Ti2TaAl3 (space group #65); r²SCAN; σ_abs/V for a small spherical nanoparticle in water at λ = 400–700 nm: 16 μm²/μm³; σ_abs/V for a small spherical nanoparticle in water at λ = 700–1350 nm: 6.2 μm²/μm³
Hf2RhPt (space group #26); r²SCAN; σ_abs/V for a small spherical nanoparticle in water at λ = 400–700 nm: 12 μm²/μm³; σ_abs/V for a small spherical nanoparticle in water at λ = 700–1350 nm: 6.3 μm²/μm³
Zr2CoRhAs2 (space group #6); r2SCAN + spin-orbit coupling; hole-band spin splitting: 0.00 meV; conduction-band spin splitting Δ_c: 1 meV
Na3Rh2VS6 (space group #12); r²SCAN; hole effective mass at 11° from the a axis: 1.6 m_e; effective mass of holes in the b direction: 2.7 m_e; effective mass of holes at 11° to the ab-plane normal: 7.7 m_e